Calculated properties

r²SCAN+rVV10 run on Hf2MoO7 [Cc] finished: density = 8.11 g/cm³, energy above competing phases = 48 meV/atom, cohesive energy = 7.04 eV/atom
r²SCAN+rVV10 run on diyttrium tritelluride [Immm], non-spin-polarized finished: calculated band gap = 0.9 eV
HSE run on Fe6WO12 [R-3] finished: calculated band gap = 3.2 eV
r²SCAN+U run on FeScRuO5 [P21/c] finished: density = 4.25 g/cm³, energy above competing phases = 158 meV/atom